Calculated properties

Crystal; Theory; Schottky barrier Φn [eV]
AgMg(110)/MgF2(100) (rutile structure) interface; r²SCAN+rVV10 with HSE06 band edges; 1.95